formula & symmetry & theory & remark & result \\
\hline
bilayer VPS3 & - & r2SCAN+rVV10 & this method failed a lab check: work of separation & separation energy per unit area 0.261 J/m2 \\
film of Sm$_2$O$_2$S(0001) on monoclinic BiVO$_4$(11-1) & - & r2SCAN+rVV10 with HSE06 band edges & 4f levels left out & VBO (Sm$_2$O$_2$S − BiVO$_4$) 0.617 eV; CBO (Sm$_2$O$_2$S − BiVO$_4$) 1.41 eV \\
Pnma PtGe(001) on P-4m2 AlGaAs2(001) [zincblende (100)] & - & r2SCAN+rVV10 & this method failed a lab check: work of separation & work of separation per unit area 1.50 J/m2 \\
amorphous SiO2/HfO2 with an oxide layer of 50% Ac and 50% Ce & - & DFT (r2SCAN) & a learned potential made the glass & threshold voltage shift -0.561 V; added thickness 3.16 Å; E$_{form}$ per cation w.r.t. crystalline oxide -0.135 eV \\
I-42m Cu2HgSiTe4(001) on Cmcm InBr(010) & - & r2SCAN+rVV10 with HSE06 band edges & - & VBO (Cu$_2$HgSiTe$_4$ − InBr) 0.0178 eV; CBO (Cu$_2$HgSiTe$_4$ − InBr) -0.595 eV \\
Al(111) deposited on ScNbO$_4$(110) & - & r2SCAN+rVV10 & - & shortest interfacial contact distance 1.85 Å; interface dipole (ID) 0.522 eV \\
P4/mmm MnGa(001) on Pnma Sb2S3(100) & - & r2SCAN+rVV10 & - & shortest interfacial contact distance 2.36 Å \\
film of RbI(110) on Sr$_3$GeO(100) & - & r2SCAN+rVV10 with HSE06 band edges & - & VBO (RbI − Sr$_3$GeO) -4.62 eV; CBO (RbI − Sr$_3$GeO) -0.672 eV \\
film of Rh(111) on Li$_3$PO$_4$(110) (lithiophosphate structure) & - & r2SCAN+rVV10 with HSE06 band edges & - & electron barrier height 4.64 eV \\
I4/mcm Mo5Si3(100) on R-3 NiTiO3(10-11) & - & r2SCAN+rVV10 & this method failed a lab check: work of separation & work of separation per unit area 3.04 J/m2 \\
TmAu(111) deposited on Au(111) & - & r2SCAN+rVV10 & - & work of separation per unit area 3.05 J/m2; shortest interfacial contact distance 2.80 Å; work function difference (TmAu minus Au) -2.53 eV \\
ordered ZnSe$_{0.25}$S$_{0.75}$ & I-42m & derived from HSE06 and from an estimate of the branch point (r2SCAN) & - & shifted charge neutrality level (CNL) relative to the CBM -1.290 eV \\